Calculated properties

We ran PBEsol on TiO2 (anatase, 8 f.u. cell, 2 Zr in place of Ti) (one SQS supercell relaxed to zero stress, P-1 symmetry, parent anatase axes, a ≤ b) (remark: not checked against measurements) and found that its unit cell parameter a is 3.823 angstrom, its unit-cell edge length b is 3.825 angstrom, its lattice parameter c is 9.876 angstrom, its V/Z is 36.10 Å³ and its largest cell-angle deviation Δθ_max from 90° is 0.2 °.
When the gas-phase dissociation SiCl3(SH)⁻ → SiCl2(SH)⁻ + Cl is calculated with ωB97M-V//ωB97X-D3(BJ) (remark: not checked against measurements), the energy change on dissociation at 0 K is 2.54 eV.
We ran r2SCAN+rVV10 on HfO2 in the orthorhombic Pbcn structure with 18.8% Ge substitution on the cation sublattice (zero pressure, one Hf26Ge6O64 SQS) (remark: not checked against measurements) and found that its shortest cell edge in the pseudocubic setting is 4.832 angstrom, its intermediate pseudo-cubic cell parameter is 5.100 angstrom and its max(apc, bpc, cpc) is 5.585 angstrom.
When cyclo[C(CH2CH3)(O)CHCHCHCH](ad) → C5H4Et(ad) + O(ad) on rhodium (211) is calculated with harmonic transition-state theory on RPBE//rev-vdW-DF2, the log10 kf(200 °C) in s⁻¹ is 6.2, the log10 kf(300 °C) in s⁻¹ is 7.4, the log10 kf(400 °C) in s⁻¹ is 8.2 and the log10(k_rev/s⁻¹) at 300 °C, per site at unit coverages is -3.3.
When the surface reaction TiBr4(ads) + AlCl3(ads) → AlBrCl3(ads) + TiBr3(ads) on Al-terminated Al3Ti(110) is calculated with harmonic transition-state theory on rev-vdW-DF2 (remark: this method missed its lab check on barriers; the program warned about an electronic state; close to its periodic image, so may depend on the cell's size), the log₁₀(k1/s⁻¹), forward step, per site with θ = 1 for each adsorbed reactant, T = 200 °C is 2.6, the log₁₀(k1/s⁻¹), forward step, per site with θ = 1 for each adsorbed reactant, T = 300 °C is 4.4, the log₁₀(k1/s⁻¹), forward step, per site with θ = 1 for each adsorbed reactant, T = 400 °C is 5.7 and the log10(k_rev/s⁻¹) at 300 °C, per site at unit coverages is 11.9.
We ran collision-limit rate theory on PBE0-D3(BJ)//ωB97X-D3(BJ) on the gas-phase ligand-exchange reaction ScCl3 + SiH(CH3)3 → ScHCl2 + SiCl(CH3)3 (remark: not checked against measurements; no saddle was found, and the real rate may be far lower) and found that its log10 of an upper limit on the rate constant (cm³ molecule⁻¹ s⁻¹) at 100 °C in the high-pressure limit is -23.9, its log10 of an upper limit on the rate constant (cm³ molecule⁻¹ s⁻¹) at 200 °C in the high-pressure limit is -20.6, its log10 of an upper limit on the rate constant (cm³ molecule⁻¹ s⁻¹) at 300 °C in the high-pressure limit is -18.5 and its log10 of an upper limit on the rate constant (cm³ molecule⁻¹ s⁻¹) at 400 °C in the high-pressure limit is -16.9.
We ran ωB97M-V//PBE0-D3(BJ) on gaseous Mo(PhMe)2 and found that its multiplicity of the electronic ground state is 1.
When Sc-doped wurtzite AlN with Sc on 25% of cation sites, filling adjacent (0001) planes one after another (stress-free Al36Sc12N48 supercell, coherent polarization reversal via the layered hexagonal structure) is calculated with PBEsol (remark: not checked against measurements), the ΔEsw (switching barrier) is 117.5 meV per formula unit and the end-point energy difference of the switching path (final minus initial) at fixed dopant arrangement is -0.3 meV per formula unit.
When gaseous Ge(SiMe3)Cl3 (name: trichloro(trimethylsilyl)germane) is calculated with B2GP-PLYP-D3(BJ)//ωB97X-D3(BJ), the vertical ionisation energy (VIE) is 9.86 eV.
When isolated W atom on substrate-free 1H-WS2 single layer with a same-side S vacancy pair on nearest-neighbour sites of the upper face (adsorbed from above) is calculated with r2SCAN+rVV10, the Bader charge of W is 0.44 e, the atomic moment of tungsten by Hirshfeld analysis is 0.00 μB, the net magnetic moment (spin) is 0 μB, the nearest-neighbour W-W distance is 2.38 angstrom and the minimum W–S separation is 2.43 angstrom.
We ran collision-limit rate theory on CCSD(T)//ωB97X-D3(BJ) on the protolytic cleavage of a ligand from AlF3 by CH3CH(CH3)OH yielding Al(CH3CH(CH3)O)F2 and HF in the gas phase (remark: the same calculation in ωB97M-V missed its lab check on rates; no saddle was found, and the real rate may be far lower; the pair may be trapped as a complex) and found that its log10 of an upper limit on the rate constant (cm³ molecule⁻¹ s⁻¹) at 100 °C in the high-pressure limit is -16.1, its log10 of an upper limit on the rate constant (cm³ molecule⁻¹ s⁻¹) at 200 °C in the high-pressure limit is -15.0, its log10 of an upper limit on the rate constant (cm³ molecule⁻¹ s⁻¹) at 300 °C in the high-pressure limit is -14.2 and its log10 of an upper limit on the rate constant (cm³ molecule⁻¹ s⁻¹) at 400 °C in the high-pressure limit is -13.7.
We ran HSEsol on F on O's site next to Li on Zn's site in InGaZnO4 [P2/m] (with its cations ordered, in its lowest form at each charge) (remark: not checked against measurements) and found that its relaxation volume at charge +1, Fermi level at the top of the valence band is 1.4 Å³ and its charge-state +1 relaxation volume, Fermi level pinned to the conduction band edge is 5.1 Å³.
When a surface Co atom (bonded to H and 9 Co; level with the adsorbate-free surface's top heavy atom; one of 2 alike) beside reacted H2 (split into 2 × H (on Co)) on bare Co(0001) (coverage 1.19 per nm²) is calculated with r2SCAN ΔSCF on r2SCAN+rVV10 geometries (remark: other products may be lower; about the mean of a spin-split line), the Co 2p3/2 chemical shift referenced to the substrate's own Co 2p3/2 line is -0.06 eV, the initial-state contribution to the Co 2p3/2 core-level shift relative to the substrate peak is -0.10 eV and the ΔBE_final(Co 2p3/2) vs. substrate peak is 0.04 eV.
When Bi on P's site in zinc-blende InP [F-43m] (neutral, 1e20 defects/cm³) is calculated with r2SCAN + T-matrix and Boltzmann transport (remark: this method missed its lab check), the average defect scattering rate of 0.5 THz phonons from the force-constant difference alone is 0.013 ns⁻¹, the average defect scattering rate of 1 THz phonons from the force-constant difference alone is 0.41 ns⁻¹, the average defect scattering rate of 1.5 THz phonons from the force-constant difference alone is 24 ns⁻¹, the average defect scattering rate of 2 THz phonons from the force-constant difference alone is 47 ns⁻¹ and the average defect scattering rate of 3 THz phonons from the force-constant difference alone is 29 ns⁻¹.
When the gas-phase dissociative ionization e⁻ + TeHMe → TeH⁺ + CH3 + 2 e⁻ is calculated with r2SCAN-D4//ωB97X-D3(BJ) (remark: not checked against measurements), the thermodynamic energy threshold E_thr at 0 K is 11.08 eV.
When the second intermediate in the aqueous cleavage of the Si-N bond of Si(NH2)2F-NHSiH3 (a cluster model of silicon nitride) by H3PO4 with H3O⁺ (3 further explicit waters, etchant at 1 mol/L, its parts already together, associative path; at this point: adduct) is calculated with ωB97M-V/SMD//B3LYP-D4, the Si(central)–N(leaving) Wiberg index is 0.83, the charge of the central Si in Knizia's intrinsic atomic orbital scheme is 1.85 e, the intrinsic atomic orbital (IAO) charge of the departing nitrogen is -1.19 e and the Wiberg bond index of the newly formed Si–O bond is 0.62.
When a two-atom system of uncharged O and Hg in free space (ΔE = E_pair − ΣE_atom, lowest electronic state identified) is calculated with scalar-relativistic Hartree-Fock (remark: not checked against measurements), the pair potential V(r) at r = 1.1 Å is 44.32 eV, the pair potential V(r) at r = 1.2 Å is 27.46 eV, the pair potential V(r) at r = 1.3 Å is 17.04 eV, the pair potential V(r) at r = 1.4 Å is 10.71 eV, the pair potential V(r) at r = 1.5 Å is 6.956 eV and the pair potential V(r) at r = 1.6 Å is 4.593 eV.
We ran DD-RSH-CAM on a sodium dopant on an aluminum site in α-Al2O3 (remark: the host's gap may be too wide) and found that its charge-state transition level (0/-) referenced to the VBM is 1.88 eV, its charge-state transition level (0/-) under the CBM is 8.10 eV, its charge-state transition level (-/2-) referenced to the VBM is 2.88 eV and its charge-state transition level (-/2-) under the CBM is 7.10 eV.
When a Ga atom (neighbours O at 1.84, 1.95, 1.96 and 1.98 Å; H at 1.76 Å; nearest metal In at 2.95 Å; 1.76 Å from the defect) at an O vacancy holding one H (charge +1; as H on metal; the missing O was bonded to 1 In and 2 Ga; nearest metals Ga at 2.1 Å, In at 2.3 Å, Ga at 2.7 Å, Ga at 3.3 Å and In at 3.5 Å) in amorphous In-Ga oxide (In:Ga = 3:1) is calculated with r2SCAN (remark: not checked against measurements; a learned potential made the glass; without the cell's charged background, about 0.2 eV higher per unit of positive charge; with the core hole its sign may differ), the initial-state ΔBE(Ga 1s) vs. the Ga mean in the defect-free film is 0.41 eV and the initial-state Ga 1s core-level shift (CLS) from the same atom's binding energy in the pristine structure is 0.49 eV.
We ran rev-vdW-DF2 on the CH3C(CH)(O)O/Ru(10-11) adsorption system and found that its q_ads (Bader) is -1.28 e, its ΔWF on adsorption, 0.93 nm² per adsorbate is -0.55 eV and its highest harmonic vibrational frequency of the adsorbate is 3040 cm^-1.
We ran a collision-limit estimate on ωB97M-V//PBE0-D3(BJ) on the gas-phase reaction AlMe2(NiPr2) → AlMe2 + NiPr2 (remark: not checked against measurements) and found that its upper limit of log10 k∞ (k∞ in s⁻¹) at 200 °C is -23.8, its upper limit of log10 k∞ (k∞ in s⁻¹) at 300 °C is -16.2 and its upper limit of log10 k∞ (k∞ in s⁻¹) at 400 °C is -10.9.
We ran rev-vdW-DF2 on r2SCAN+rVV10 geometries on one carbon atom on suspended monolayer 1H-WS2 with a single top-side sulfur vacancy (remark: r2SCAN+rVV10 missed the one such barrier measured; bonds of the sheet break open; partly strain, at r2SCAN+rVV10's lattice constant) and found that its relative energy ΔE at the permeation TS (vs. free atom) is -2.10 eV.
We ran HISS + transition-state theory with a kT/h prefactor on a Si dangling bond (backed by three Si, a centre of the Pb family) near the interface of SiO2 on (001) silicon (model 2) (1.1 Å into the Si from interface 1, total charge 0, reaction: Si• + H2 → Si-H + H) (remark: one path at one site in one model; the released atom ends up bonded, not free; the same calculation in HSE06 missed its lab check) and found that its log10 of the ZPE-corrected forward rate constant in s⁻¹ at 125 °C is 0.6 and its log10 of the ZPE-corrected forward rate constant in s⁻¹ at 400 °C is 5.8.
When the cleavage of the Ge–Ge bond in GeH(OH)2-GeH3 (Ge cluster model) by HF in aqueous solution (3 additional explicit H₂O, etchant at 1 mol L⁻¹, associative reaction path) is calculated with PBE0-D3(BJ)/SMD//B3LYP-D4 (remark: this method missed its lab check; in ωB97M-V/SMD it lies below a neighboring minimum, so is no barrier from that side), the Gibbs activation energy ΔG‡ of TS1 measured from the separate reactants (2 H transfers with formation of the Ge-F bond, 25 °C) is 52.0 kJ/mol and the ΔG(TS3, H transfer) vs. separated reactants at 25 °C is 123.6 kJ/mol.